Computed values

According to a mean-field microkinetic model on rev-vdW-DF2 (worse than guessing on published processes), thermally activated atomic layer deposition of Ru on the (0001) face of ruthenium from bis(ethylcyclopentadienyl)ruthenium(II), followed by O2 and then NH3 (doses: 10 Pa for 2 s then 100 Pa for 10 s then 100 Pa for 10 s, with 5 s purges) (remark: this model missed its lab check; the model has no sink for the precursor's carbon, so any that stays limits growth; rests on which adsorbates are assumed to crowd each other; the precursor may go on decomposing, so the real window may end far lower; the film may be impure; the window has gaps; near this end, may be a numerical spike) has a minimum ALD-window substrate temperature (50–400 °C scanned) of 200 °C.